Calculated properties

| Crystal | Space group | Case | Method | Remark | Result |
|---|---|---|---|---|---|
| (010) orthorhombic HfZr3N surface | #31 | HfZr-terminated, with 2 Zr beneath | r2SCAN meta-GGA | - | outer atoms move out from slab middle (Hf) -0.09 Å; outer atoms move out from slab middle (Zr) -0.06 Å |
| SrBON | P21/c | (10-2) surface, ending in O over B, from the bulk band edges | r2SCAN meta-GGA | - | ionization potential 4.8 eV |
| InAl2P3 | Cc | Er on In's site, in the growth that favours it most | r2SCAN with HSE06 band edges | - | formation energy with Fermi level at valence band top (charge 0) 1.86 eV; formation energy with Fermi level at valence band top (charge -2) 7.40 eV |
| monoclinic In2Ti2O7 | #12 | N substituting for O, atomic position 4i: 0.43, 0, 0.73 | r2SCAN with HSE06 band edges | - | transition level above valence band (0/-1) 2.09 eV; transition level below conduction band (0/-1) 2.77 eV |
| Cu2BeSiTe4 | I-42m | (102) surface, ending in Cu2BeSiTe4 over Cu2BeSiTe4, from the bulk band edges | r2SCAN+rVV10 | - | electron affinity 4.5 eV |
| orthorhombic BaGa2Se4 | #66 | N substituting for Se, Wyckoff position 8l (0.24, 0.91, 0) | r2SCAN+rVV10 with HSE06 band edges | - | unpaired electrons (charge +1) 2; unpaired electrons (charge 0) 1; unpaired electrons (charge -1) 0.00 |
| Ni0.75Co0.25O | #225 | random solid solution | r2SCAN+U | - | mean sizes of spin moments in atomic spheres (Co) 2.58 μB; mean sizes of spin moments in atomic spheres (Ni) 1.66 μB |
| wurtzite AlN | P63mc | Ca on Al's site next to Hf on Al's site | r2SCAN meta-GGA | - | lowest energy found relative to the nearest pair (charge 0, 4.37 Å apart) 0.20 eV |
| monoclinic BaIn2As2 | #10 | - | r2SCAN+rVV10 | - | energy above hull 0.0 meV/atom; cohesive energy 3.54 eV/atom; density 5.81 g/cm³ |
| (001) orthorhombic HfCoGe surface | #62 | Co-terminated, with Ge beneath | r2SCAN meta-GGA | - | moment within spheres of topmost atoms (Co) 1.81 μB |
| beta-NbON | - | C substituting for O | r2SCAN with HSE06 band edges | further charges may be stable | zero phonon line (electron capture at charge +3) 1.58 eV; relaxation energy (electron capture at charge +3) 0.98 eV; mean phonon energy (electron capture at charge +3) 26 meV; lower bound on the Huang Rhys factor (electron capture at charge +3) 38.0; classical barrier to nonradiative capture (electron capture at charge +3) 0.09 eV; emission peak if radiative (electron capture at charge +3) 0.60 eV |
| monoclinic C12H18Br4 | #9 | Se substituting for Br, 4a position with (x, y, z) = (0.29, 0.46, 0.64) | HSE06 hybrid DFT | - | transition level above valence band (+1/0) 0.08 eV; transition level below conduction band (+1/0) 5.28 eV; transition level above valence band (0/-1) 2.95 eV; transition level below conduction band (0/-1) 2.41 eV |